Computed values

We ran r2SCAN meta-GGA on orthorhombic Al<sub>2</sub>As<sub>2</sub>Cs<sub>2</sub>O<sub>7</sub> (#44) and found that its static k value is 6.7.